Computed values

Pt3TeSe5 in P3m1
functional: r²SCAN+D3(BJ)
remark: doubtful: the average over energy may be far from the value at the Fermi level itself, and can even change the other way
density of states N(E) averaged over approximately E_F ± 0.4 eV: 0.225 states/eV per atom

scheelite-type AgO4Re, (001)-oriented surface, 5.7 Å thin film
functional: SCAN
remark: doubtful: it includes the strain energy of another functional's geometry
γ_surf: 0.29 J/m^2